When Ti0.5Y0.5O1.27N0.32 on 4H-SiC is calculated with r2SCAN with hybrid band edges (remark: a learned potential made the glass; this method failed a lab check: barrier for electrons), the CBM of Ti0.5Y0.5O1.27N0.32 relative to 4H-SiC is -0.381 eV.
When a film of Mg3La on 3C-SiC(110) is calculated with r2SCAN with HSE06 band edges (remark: this method failed its lab check), the n-SBH is 0.86 eV and the p-SBH is 1.36 eV.
When a TaSb2(001) [C2/m]/ZnO(11-20) [P63mc] Schottky contact is calculated with r2SCAN+rVV10 with HSE06 band edges (remark: this method failed a lab check: a barrier's change between two metals on one substrate), the n-SBH is -0.03 eV and the p-SBH is 2.55 eV.
When Cu(111) on CaSnO3(001) (orthorhombic perovskite structure) is calculated with r2SCAN+rVV10 with HSE06 band edges, the n-SBH is 0.94 eV.
We ran HSE06 on Si(111)/NiSi(101) heterointerface with Ge atoms occupying Si sites (at a coverage of 1.95 × 10¹⁴ atoms cm⁻²) (remark: an idealized interface; the same calculation in r2SCAN failed its lab check) and found that its n-type Schottky barrier height is 0.52 eV and its SBH for holes is 0.64 eV.
When a PtGe2(110) [Pnnm]/ZrO2(110) [Pca21] Schottky contact is calculated with r2SCAN+rVV10 with HSE06 band edges (remark: this method failed a lab check: a barrier's change between two metals on one substrate), the n-SBH is 1.64 eV and the p-SBH is 3.86 eV.
We ran r2SCAN with HSE06 band edges on a film of NiSi2 on GaSb(001) (remark: this method failed a lab check: a barrier's change between two contacts on one III–V crystal; this method failed a lab check: a barrier's change between two nitrides or other such compounds on Si or Ge) and found that its n-SBH is 0.40 eV and its p-SBH is 0.14 eV.
We ran r2SCAN+rVV10 with HSE06 band edges on a NiB(010) [Cmcm]/MgF2(100) [P42/mnm] Schottky contact (remark: this method failed a lab check: a barrier's change between two metals on one substrate) and found that its n-SBH is 2.92 eV and its p-SBH is 6.71 eV.
We ran r2SCAN+rVV10 with HSE06 band edges on a PtSi(100) [Pnma]/ZrO2(111) [Fm-3m] Schottky contact (remark: this method failed a lab check: a barrier's change between two metals on one substrate) and found that its n-SBH is 1.35 eV and its p-SBH is 3.64 eV.
We ran r2SCAN+rVV10 with HSE06 band edges on Ir(111) deposited on PbF2(110) (fluorite type) and found that its n-SBH is 2.86 eV.
When a film of TiAl3 on diamond(111) is calculated with r2SCAN with HSE06 band edges (remark: this method failed its lab check), the n-SBH is 4.24 eV and the p-SBH is 1.06 eV.
When Si0.2Zr0.8O2 on GaN is calculated with r2SCAN with hybrid band edges (remark: a learned potential made the glass; this method failed a lab check: barrier for electrons), the CBM of Si0.2Zr0.8O2 relative to GaN is 1.772 eV.
We ran r2SCAN with HSE06 band edges on a film of Ru on CdTe(001) (remark: this method failed a lab check: a barrier's change between two contacts on one III–V crystal; this method failed a lab check: a barrier's change between two nitrides or other such compounds on Si or Ge) and found that its n-SBH is 0.60 eV and its p-SBH is 0.64 eV.
When V(110) on NaF(001) (rock salt structure) is calculated with r2SCAN+rVV10 with HSE06 band edges, the n-SBH is 2.31 eV.
When Ti(0001) deposited on MgO(110) (rock salt type) is calculated with r2SCAN+rVV10 with HSE06 band edges, the n-SBH is 2.25 eV.
When a Cu(111) [Fm-3m]/GeS(100) [Pnma] Schottky contact is calculated with r2SCAN+rVV10 with HSE06 band edges (remark: this method failed a lab check: a barrier's change between two metals on one substrate), the n-SBH is 0.80 eV and the p-SBH is 0.88 eV.